Simulation summary

HSEsol predicts that orthorhombic ordered Sc$_{0.6}$In$_{0.4}$N (Immm, No. 71) has a theoretical smallest direct gap of 2.212 eV.

HISS gives orthorhombic ZrCoZn (Cmcm, No. 63) a lowest optical phonon at the zone centre (negative if imaginary) of 127.2 cm⁻¹.